Calculated properties

| Compound | Symmetry | Functional | Result |
|---|---|---|---|
| Ti3Ni3PdAs4 | Pm, No. 6 | r²SCAN | mean net atomic charge of Ti from Bader analysis 1.45 e; mean net atomic charge of Ni from Bader analysis -0.17 e; mean net atomic charge of Pd from Bader analysis -0.42 e; mean net atomic charge of As from Bader analysis -0.86 e |
| CrV2O6 | P42/mnm | r2SCAN+U | mean net atomic charge of Cr from Bader analysis 1.95 e; mean net atomic charge of V from Bader analysis 2.31 e; mean net atomic charge of O from Bader analysis -1.10 e |
| SrSnS2 | P4/mmm, No. 123 | r2SCAN+rVV10 | mean net atomic charge of Sr from Bader analysis 1.52 e; mean net atomic charge of Sn from Bader analysis 1.01 e; mean net atomic charge of S from Bader analysis -1.26 e |
| Sr2Mn3(HPO4)2(PO4)2 | P21/c | r2SCAN+U | mean net atomic charge of Sr from Bader analysis 1.71 e; mean net atomic charge of Mn from Bader analysis 1.61 e; mean net atomic charge of H from Bader analysis 0.66 e; mean net atomic charge of P from Bader analysis 3.87 e; mean net atomic charge of O from Bader analysis -1.57 e |
| BaLa2CoS5 | I4/mcm, No. 140 | r²SCAN | mean net atomic charge of Ba from Bader analysis 1.54 e; mean net atomic charge of La from Bader analysis 1.90 e; mean net atomic charge of Co from Bader analysis 0.89 e; mean net atomic charge of S from Bader analysis -1.25 e |
| Zn5Ga | Cmmm | r²SCAN | mean net atomic charge of Zn from Bader analysis 0.03 e; mean net atomic charge of Ga from Bader analysis -0.13 e |
| Zr2NiSi | Amm2, No. 38 | r²SCAN | mean net atomic charge of Zr from Bader analysis 1.45 e; mean net atomic charge of Ni from Bader analysis -1.44 e; mean net atomic charge of Si from Bader analysis -1.46 e |
| CsBiSnBr6 | P312 | r2SCAN+rVV10 | mean net atomic charge of Cs from Bader analysis 0.87 e; mean net atomic charge of Bi from Bader analysis 1.54 e; mean net atomic charge of Sn from Bader analysis 1.21 e; mean net atomic charge of Br from Bader analysis -0.60 e |
| C30H36Br2N2O4 | P-1, No. 2 | r2SCAN+rVV10 | mean net atomic charge of C from Bader analysis 0.23 e; mean net atomic charge of H from Bader analysis 0.01 e; mean net atomic charge of O from Bader analysis -1.20 e; mean net atomic charge of N from Bader analysis -1.27 e; mean net atomic charge of Br from Bader analysis 0.00 e |
| KLiInAs2 | C2/m | r2SCAN+rVV10 | mean net atomic charge of K from Bader analysis 0.77 e; mean net atomic charge of Li from Bader analysis 0.87 e; mean net atomic charge of In from Bader analysis 0.63 e; mean net atomic charge of As from Bader analysis -1.13 e |
| PdAu2Te4 | Imma, No. 74 | r2SCAN+rVV10 | mean net atomic charge of Pd from Bader analysis -0.12 e; mean net atomic charge of Au from Bader analysis -0.26 e; mean net atomic charge of Te from Bader analysis 0.16 e |
| C12H14N2NiO8 | P-1, No. 2 | r2SCAN+rVV10 | mean net atomic charge of N from Bader analysis -1.31 e; mean net atomic charge of H from Bader analysis 0.42 e; mean net atomic charge of Ni from Bader analysis 1.34 e; mean net atomic charge of C from Bader analysis 0.46 e; mean net atomic charge of O from Bader analysis -1.26 e |
| Sr2Ru5B4 | Fmmm, No. 69 | r²SCAN | mean net atomic charge of Sr from Bader analysis 1.35 e; mean net atomic charge of Ru from Bader analysis -0.28 e; mean net atomic charge of B from Bader analysis -0.33 e |
| La2Rh4SbAs3 | P-4m2 | r²SCAN | mean net atomic charge of La from Bader analysis 1.59 e; mean net atomic charge of Rh from Bader analysis -0.58 e; mean net atomic charge of Sb from Bader analysis 0.23 e; mean net atomic charge of As from Bader analysis -0.36 e |
| CuPtSnS4 | Imma, No. 74 | r²SCAN | mean net atomic charge of Cu from Bader analysis 0.57 e; mean net atomic charge of Pt from Bader analysis 0.45 e; mean net atomic charge of Sn from Bader analysis 1.64 e; mean net atomic charge of S from Bader analysis -0.67 e |
| Li3MnV4O12 | P1, No. 1 | r2SCAN+U | mean net atomic charge of Li from Bader analysis 0.91 e; mean net atomic charge of Mn from Bader analysis 1.65 e; mean net atomic charge of V from Bader analysis 2.26 e; mean net atomic charge of O from Bader analysis -1.12 e |